* o-HfO₂ (space group Pca2₁), Mg–Si complex (Mg_Hf–Si_Hf), charge -1, spin 1/2, about C1 symmetry, nucleus: O with 1 Si at 1.75 Å and 1 Hf at 2.44 Å, with the most spin: PBEsol on HSE06 geometries (remark: this charge is never the stable one; the electron may be partly the host's own) ¹⁷O Fermi contact term -29.4 MHz, anisotropic part b of the ¹⁷O hyperfine interaction (A∥ = a_iso + 2b) -94.7 MHz, CQ(¹⁷O) -8.53 MHz, Voronoi spin population of the atom 0.613 electrons
* HfSiO₄ (space group I4₁/amd), Si–vacancy complex (Si_Hf–V_O), charge +1, spin 1/2, about Cs symmetry, nucleus: O with 1 Si at 1.63 Å and 2 Hf at 2.09 to 2.31 Å, 3.27 Å from the atom with the most spin, mean of 2 alike: r2SCAN on HSE06 geometries (remark: this charge is never the stable one; in a test radical the isotropic part was over 25% off the all-electron value) ¹⁷O Fermi contact term -4.68 MHz, anisotropic part b of the ¹⁷O hyperfine interaction (A∥ = a_iso + 2b) -1.81 MHz
* ZnO, Te replacing O (Te_O), charge +1, spin 1/2, about C1 symmetry, nucleus: O with 4 Zn at 1.94 to 1.99 Å, 3.25 Å from the atom with the most spin: r2SCAN on HSE06 geometries (remark: in a test radical the isotropic part was over 25% off the all-electron value) ¹⁷O Fermi contact term -10.5 MHz, anisotropic part b of the ¹⁷O hyperfine interaction (A∥ = a_iso + 2b) -6.58 MHz
* A-type La₂O₃, Sn replacing La (Sn_La), charge -2, spin 1/2, about C1 symmetry, nucleus: O with 5 La at 2.40 to 2.83 Å, 3.41 Å from the atom with the most spin: HSE06 (remark: this charge is never the stable one) ¹⁷O Fermi contact term -8.31 MHz, anisotropic part b of the ¹⁷O hyperfine interaction (A∥ = a_iso + 2b) -2.13 MHz, CQ(¹⁷O) 1.45 MHz, quadrupole asymmetry parameter 0.28, Voronoi spin population of the atom 0.021 electrons, integrated s spin density inside the atomic PAW sphere 0.001 electrons
* cubic Y₂O₃ (space group Ia-3), Ca–Hf complex (Ca_Y–Hf_Y), charge +1, spin 1/2, on the Y site with 6 O at a mean 2.28 Å and the Y site with 6 O at a mean 2.28 Å, about C1 symmetry, nucleus: O with 4 Y at 2.25 to 2.33 Å, 2.85 Å from the atom with the most spin: r2SCAN on HSE06 geometries (remark: in a test radical the isotropic part was over 25% off the all-electron value) ¹⁷O Fermi contact term -10.8 MHz, anisotropic part b of the ¹⁷O hyperfine interaction (A∥ = a_iso + 2b) -13.4 MHz
* alpha-quartz SiO₂ (space group P3₂21), As–Ga complex (As_Si–Ga_Si), charge +1, spin 1/2, about C1 symmetry, nucleus: O with 2 Si at 1.59 to 1.64 Å, 2.54 Å from the atom with the most spin: DD-PBE0 on HSE06 geometries (remark: HSE06, which gave the structure, may spread the hole too far) ¹⁷O Fermi contact term -3.66 MHz, anisotropic part b of the ¹⁷O hyperfine interaction (A∥ = a_iso + 2b) -7.36 MHz, CQ(¹⁷O) -5.36 MHz, Voronoi spin population of the atom 0.036 electrons
* monoclinic ZrO₂ (space group P2₁/c), Ga replacing Zr (Ga_Zr), charge +2, spin 3/2, about C1 symmetry, nucleus: O with 3 Zr at 2.06 to 2.14 Å, 4.72 Å from the atom with the most spin: r2SCAN on HSE06 geometries (remark: a lower, rearranged state exists; in a test radical the isotropic part was over 25% off the all-electron value) ¹⁷O Fermi contact term -4.20 MHz, anisotropic part b of the ¹⁷O hyperfine interaction (A∥ = a_iso + 2b) -4.44 MHz
* 4H-SiC (space group P63mc), S on C's site next to interstitial O, 4H polytype, charge +1, spin 1/2, on the quasi-cubic site of C, about C1 symmetry, nucleus: O with 3 Si at 1.67 to 1.78 Å, part of the defect, 2.1 Å from the atom with the most spin: r2SCAN on HSE06 geometries (remark: this charge is never the stable one; in a test radical the isotropic part was over 25% off the all-electron value) ¹⁷O Fermi contact term -92.6 MHz, anisotropic part b of the ¹⁷O hyperfine interaction (A∥ = a_iso + 2b) -20.0 MHz
* anatase TiO₂ (space group I4₁/amd), F–N complex (F_O–N_O), charge +1, spin 1/2, about Cs symmetry, nucleus: O with 3 Ti at 1.81 to 2.06 Å, 2.55 Å from the atom with the most spin: PBEsol on HSE06 geometries (remark: this charge is never the stable one) ¹⁷O Fermi contact term -0.71 MHz, anisotropic part b of the ¹⁷O hyperfine interaction (A∥ = a_iso + 2b) -2.07 MHz, CQ(¹⁷O) 0.51 MHz, Voronoi spin population of the atom 0.014 electrons
* BN (space group F-43m), O–vacancy complex (O_N–V_B), charge +1, spin 3/2, about C3v symmetry, nucleus: O with 3 B at 1.55 Å, part of the defect, 2.81 Å from the atom with the most spin: r2SCAN on HSE06 geometries (remark: a state with opposed spins is lower; not HSE06's ground state; in a test radical the isotropic part was over 25% off the all-electron value) ¹⁷O Fermi contact term -8.59 MHz, anisotropic part b of the ¹⁷O hyperfine interaction (A∥ = a_iso + 2b) -3.57 MHz
* ZrSiO4 (space group I41/amd), La on Zr's site next to La on Zr's site, charge -1, spin 1/2, about Cs symmetry, nucleus: O with 1 Si at 1.61 Å, 1 Zr at 2.09 Å and 1 La at 2.49 Å, 4.53 Å from the atom with the most spin: HSE06 ¹⁷O Fermi contact term -4.67 MHz, anisotropic part b of the ¹⁷O hyperfine interaction (A∥ = a_iso + 2b) -9.04 MHz, CQ(¹⁷O) -3.10 MHz, quadrupole asymmetry parameter 0.44, Voronoi spin population of the atom 0.051 electrons, integrated s spin density inside the atomic PAW sphere 0.001 electrons
* θ-Al2O3 (space group C2/m), Si on Al's site, charge 0, spin 1/2, on the Al site with 4 O at a mean 1.77 Å, about C1 symmetry, nucleus: O with 1 Si at 1.70 Å and 2 Al at 1.82 to 1.83 Å, 1.7 Å from the atom with the most spin: PBEsol on HSE06 geometries (remark: this charge is never the stable one) ¹⁷O Fermi contact term -161 MHz, anisotropic part b of the ¹⁷O hyperfine interaction (A∥ = a_iso + 2b) -13.0 MHz, CQ(¹⁷O) 3.72 MHz, Voronoi spin population of the atom 0.096 electrons
* MgO (space group Fm-3m), B on Mg's site next to F on O's site, charge +1, spin 1/2, about Cs symmetry, nucleus: O with 6 Mg at 2.10 to 2.12 Å, 3.0 Å from the atom with the most spin: r2SCAN on HSE06 geometries (remark: in a test radical the isotropic part was over 25% off the all-electron value) ¹⁷O Fermi contact term -8.29 MHz, anisotropic part b of the ¹⁷O hyperfine interaction (A∥ = a_iso + 2b) -0.38 MHz
* HfZrO₄ (space group Pc), F–Ga complex (F_O–Ga_Hf), polar orthorhombic phase, Hf and Zr in alternate (001) planes, charge -1, spin 1/2, on the O site with 2 Hf and 1 Zr at a mean 2.11 Å, about C1 symmetry, nucleus: O with 2 Zr at 2.07 to 2.14 Å and 1 Hf at 2.10 Å, 2.77 Å from the atom with the most spin: HSE06 (remark: this charge is never the stable one) ¹⁷O Fermi contact term -42.3 MHz, anisotropic part b of the ¹⁷O hyperfine interaction (A∥ = a_iso + 2b) -3.75 MHz, CQ(¹⁷O) 1.24 MHz, quadrupole asymmetry parameter 0.85, Voronoi spin population of the atom 0.051 electrons, integrated s spin density inside the atomic PAW sphere 0.005 electrons
* rutile GeO₂ (space group P4₂/mnm), vanadium replacing Ge, charge 0, spin 1/2, about D2h symmetry, nucleus: O with 2 Ge at 1.87 to 1.90 Å and 1 V at 1.91 Å, 1.91 Å from the atom with the most spin, mean of 4 alike: DD-PBE0 on HSE06 geometries ¹⁷O Fermi contact term 6.48 MHz, anisotropic part b of the ¹⁷O hyperfine interaction (A∥ = a_iso + 2b) 2.49 MHz, CQ(¹⁷O) 5.11 MHz, Voronoi spin population of the atom 0.000 electrons
* tetragonal SrTiO₃ (space group I4/mcm), Tc replacing Ti (Tc_Ti), charge -1, spin 1, about C2h symmetry, nucleus: O with 1 Ti at 1.93 Å, 1 Tc at 1.98 Å and 2 Sr at 2.68 to 2.69 Å, 1.98 Å from the atom with the most spin, mean of 2 alike: PBEsol on HSE06 geometries (remark: some of the distortion may be the host's own) ¹⁷O Fermi contact term 1.50 MHz, anisotropic part b of the ¹⁷O hyperfine interaction (A∥ = a_iso + 2b) 3.42 MHz, CQ(¹⁷O) -1.91 MHz, Voronoi spin population of the atom 0.106 electrons